Computed values

Sn2Si4C3Ge3 (space group Pmm2), biaxially strained by -1% in the (010) plane by TPSS -> calculated band gap 0.0 eV
silicon diselenide (space group P-3m1), biaxially strained by +1.5% in the (0001) plane by LDA -> calculated band gap 0.3 eV [measured: unstrained SiSe2 (phase not stated): band gap 2.4 eV]
HgPb3STe3 (space group R3m) by HSEsol -> calculated band gap 0.4 eV
In3Ti2 (space group P4/m) by HSE -> calculated band gap 0.0 eV
Mg2Pb2SSe3 (space group P3m1), in the unit cell of Pb2Cd2SSe3 by HSE -> calculated band gap 1.8 eV
Ga2Si2S5O (space group Cm) by r2SCAN+D3(BJ)-ATM -> calculated band gap 1.5 eV
SrBa3Ge2O6 (space group P-3m1), biaxially strained by +2% in the (10-10) plane by B1WC -> calculated band gap 3.1 eV
LuNaTe2 (space group P-6m2) by GGA-PBEsol -> calculated band gap 0.0 eV
W2SSe2Te (space group P3m1), biaxially strained by +0.8% in the (0001) plane by HSE06+D3 -> calculated band gap 0.9 eV
Pt2Hf2S3Se5 (space group P3m1), +2% [1-100] uniaxial strain by HSE06+D3 -> calculated band gap 0.8 eV
C2Cl3N (space group P21/c), at 1.5 gigapascals by GW (G0W0@r2SCAN) -> calculated band gap 7.5 eV
tiemannite (mercury selenide), in the unit cell of CdSe by HSEsol -> calculated band gap 0.0 eV [measured: unstrained HgSe (F-43m): band gap 0.0 eV (zero-gap material)]
TaRu (space group P4/mmm), +1% biaxial strain in the (100) plane, other dimensions held by WC -> calculated band gap 0.0 eV
SrInCuS2Se (space group Cmcm) by SCAN0 -> calculated band gap 2.1 eV
C2H4FNS (space group P-1), at 1 gigapascals by HSE06+D3 -> calculated band gap 3.9 eV
In3Nb5 (space group Cmmm), in the unit cell of Hf5In3 by r²SCAN -> calculated band gap 0.0 eV